a learned potential gives monoclinic Cu<sub>2</sub>La<sub>2</sub>Te<sub>3</sub>Se (P2<sub>1</sub>) (pair: Se Te) a lowest two-atom swap energy from a machine-learned potential (MLIP-relaxed cells, no DFT relaxation) of -0.35 eV and an energy above the parent crystal of the most favorable other chemical ordering, from a machine-learning interatomic potential in cells optimized by it and not by DFT (smallest cells, or any if clearly below the parent) of -15 meV/atom.
a learned potential gives tetragonal TcSr<sub>2</sub>LiO<sub>6</sub> (I4/m) (pair: Li Sr) a lowest two-atom swap energy from a machine-learned potential (MLIP-relaxed cells, no DFT relaxation) of 3.52 eV and an energy above the parent crystal of the most favorable other chemical ordering, from a machine-learning interatomic potential in cells optimized by it and not by DFT (smallest cells, or any if clearly below the parent) of 80 meV/atom.
a learned potential predicts that rhombohedral AgCrSe<sub>2</sub> (silver chromium diselenide) (R3m) (pair: Ag Cr) has a lowest two-atom swap energy from a machine-learned potential (MLIP-relaxed cells, no DFT relaxation) of 2.39 eV and an energy above the parent crystal of the most favorable other chemical ordering, from a machine-learning interatomic potential in cells optimized by it and not by DFT (smallest cells, or any if clearly below the parent) of 223 meV/atom.
a learned potential gives tetragonal CrTaO<sub>4</sub> (chromium tantalate) (I4<sub>1</sub>md) (pair: Cr Ta) a lowest two-atom swap energy from a machine-learned potential (MLIP-relaxed cells, no DFT relaxation) of 0.16 eV and an energy above the parent crystal of the most favorable other chemical ordering, from a machine-learning interatomic potential in cells optimized by it and not by DFT (smallest cells, or any if clearly below the parent) of -6 meV/atom.
a learned potential predicts that orthorhombic AlRu<sub>6</sub>Ti<sub>3</sub>Si<sub>2</sub> (Immm) (pair: Al Si) has a lowest two-atom swap energy from a machine-learned potential (MLIP-relaxed cells, no DFT relaxation) of 0.03 eV and an energy above the parent crystal of the most favorable other chemical ordering, from a machine-learning interatomic potential in cells optimized by it and not by DFT (smallest cells, or any if clearly below the parent) of 2 meV/atom.
a learned potential predicts that Hf6W3Mo2Re6Zn (R-3m) (pair: Mo Re) has a lowest two-atom swap energy from a machine-learned potential (MLIP-relaxed cells, no DFT relaxation) of -0.11 eV and an energy above the parent crystal of the most favorable other chemical ordering, from a machine-learning interatomic potential in cells optimized by it and not by DFT (smallest cells, or any if clearly below the parent) of -11 meV/atom.
a learned potential predicts that trigonal TaRbTeO<sub>6</sub> (P-31c) (pair: Ta Te) has a lowest two-atom swap energy from a machine-learned potential (MLIP-relaxed cells, no DFT relaxation) of -0.80 eV and an energy above the parent crystal of the most favorable other chemical ordering, from a machine-learning interatomic potential in cells optimized by it and not by DFT (smallest cells, or any if clearly below the parent) of -27 meV/atom.
a learned potential predicts that cubic Pt<sub>4</sub>SmBa (F-43m) (pair: Ba Sm) has a lowest two-atom swap energy from a machine-learned potential (MLIP-relaxed cells, no DFT relaxation) of -0.94 eV and an energy above the parent crystal of the most favorable other chemical ordering, from a machine-learning interatomic potential in cells optimized by it and not by DFT (smallest cells, or any if clearly below the parent) of -62 meV/atom.